DFT results

According to r²SCAN, the (0001) facet of hcp metallic silver (d$_{slab}$ = 19.1 Å) has a DOS within ~0.2 eV of E$_F$ of 0.282 states/eV per atom.
At the PBEsol level, the (0001) facet of heazlewoodite (nickel subsulphide) (d$_{slab}$ = 9.3 Å) shows a DOS within ~0.2 eV of E$_F$ of 0.871 states/eV per atom.
At the PBEsol level, a (11$\bar{2}$0)-cut slab of Al$_3$NiPt (~8 Å thick) shows a DOS within ~0.2 eV of E$_F$ of 0.348 states/eV per atom.
At the WC level, monoclinic Cu$_6$Ni (C2/m) shows a DOS within ~0.2 eV of E$_F$ of 0.431 states/eV per atom.
According to WC, a (001) film of HfTa2C3 (about 10 Å thick ({110} on the underlying cubic axes)) has a DOS within ~0.2 eV of E$_F$ of 0.359 states/eV per atom.
At the LDA level, the (110) surface of PdNiGe2 (Pmm2) (7.3 Å film) (remark: doubtful) shows a DOS within ~0.2 eV of E$_F$ of 0.478 states/eV per atom.
At the LDA level, a sheet of PdTaNbSe6 (Cm) (2 layers) shows a DOS within ~0.2 eV of E$_F$ of 0.161 states/eV per atom.
At the PBEsol level, the (010) facet of monoclinic ZnNiS$_4$ (P2$_1$/c) (d$_{slab}$ = 11.4 Å) shows a DOS within ~0.2 eV of E$_F$ of 0.460 states/eV per atom.
At the optB88-vdW level, the (11$\bar{2}$0) facet of rhombohedral TiZrN$_2$ (R$\bar{3}$m) (d$_{slab}$ = 9.4 Å) (remark: doubtful) shows a DOS within ~0.2 eV of E$_F$ of 0.359 states/eV per atom.
At the rSCAN level, cubic CoBe (Pm$\bar{3}$m) shows a DOS within ~0.2 eV of E$_F$ of 0.857 states/eV per atom, an average v$_F$ of 3.803 10⁵ m/s, a spin polarization near E$_F$ of -63.80 % and a maximum local spin moment of 0.508 Bohr magnetons.
According to optB88-vdW, the (111) surface of NiSi2 (Fm-3m) (18.7 Å film) has a DOS within ~0.2 eV of E$_F$ of 0.311 states/eV per atom.
In experiments on FeBr2 (P-3m1), the ordered moment is 4.4 μB (hexagonal, for Fe, neutron diffraction). According to rev-vdW-DF2, CdI2-type FeBr2 (P-3m1) has a DOS within ~0.2 eV of E$_F$ of 0.953 states/eV per atom, an average v$_F$ of 1.209 10⁵ m/s, a spin polarization near E$_F$ of -100 % and a maximum local spin moment of 3.452 Bohr magnetons.